formula & theory & remark & result \\
\hline
amorphous In42Si29Zn29 oxide & r²SCAN+rVV10 & a learned potential made the glass & density 5.121 g/cm³; Young's modulus 91.5 GPa; mean coordination of the cations 4.71; mean bond length 1.980 Å; formation energy -2.14 eV/atom \\
melt-quenched amorphous InSnHfO$_x$ (In:Sn:Hf = 44:29:27) & r²SCAN with HSE06's shift & a learned potential made the glass & refractive index at 633 nm 2.085 \\
amorphous Hf77Si15Zr8 oxynitride with 22% N & r2SCAN & a learned potential made the glass & static dielectric constant 17.3 \\
melt-quenched amorphous BiTaNbTeO$_x$ (Bi:Ta:Nb:Te = 25:20:19:36) & r²SCAN+rVV10 & a learned potential made the glass & density 6.430 g/cm³; Young's modulus 56.0 GPa; mean coordination of the cations 5.11; mean bond length 2.063 Å; formation energy -1.99 eV/atom \\
melt-quenched amorphous Ge–As–Se (39 at.% Ge, 31 at.% As and 30 at.% Se) & r²SCAN with HSE06's shift & a learned potential made the glass & refractive index at 1550 nm 3.954 \\
amorphous Ge37As29Se34 & r²SCAN with HSE06's shift & a learned potential made the glass; this method failed a lab check: Tauc gap, between like materials & theoretical Tauc gap 0.725 eV \\
melt-quenched amorphous SiMgNaPO$_x$ (Si:Mg:Na:P = 58:22:12:8) & r²SCAN with HSE06's shift & a learned potential made the glass & theoretical Tauc gap 6.20 eV; refractive index at 633 nm 1.509 \\
melt-quenched amorphous Ge–Si–Se–S (14 at.% Ge, 14 at.% Si, 58 at.% Se and 14 at.% S) & r2SCAN & a learned potential made the glass & static dielectric constant 6.15 \\
melt-quenched amorphous silicon boron oxide (B/(Si+B) = 0.1) & r²SCAN+rVV10 & a learned potential made the glass & density 2.159 g/cm³; Young's modulus 58.9 GPa; mean coordination of the cations 3.91; mean bond length 1.602 Å; formation energy -2.92 eV/atom \\
melt-quenched amorphous InSnMgO$_x$ (In:Sn:Mg = 51:35:14) & r²SCAN with HSE06's shift & a learned potential made the glass & refractive index at 633 nm 2.061 \\
melt-quenched amorphous AlZrMgO$_x$ (Al:Zr:Mg = 62:24:14) & r2SCAN & a learned potential made the glass & static dielectric constant 11.1 \\
melt-quenched amorphous (In$_{0.94}$Ga$_{0.06}$)$_2$O$_3$ & r²SCAN+rVV10 & a learned potential made the glass & density 6.721 g/cm³; Young's modulus 101 GPa; mean coordination of the cations 5.46; mean bond length 2.141 Å; formation energy -1.78 eV/atom \\